First-principles data

DFT (PBEsol) run on Co₄Ga₃Ge [R3] finished: DOS near E_F (about ±0.4 eV) = 0.887 states/eV per atom, spin polarization around the Fermi energy = -23.83 %, maximum atom-resolved spin moment = 0.549 μB
MS-B86bl run on Au₂Cu₈Ge [C2/m] finished: DOS near E_F (about ±0.4 eV) = 0.319 states/eV per atom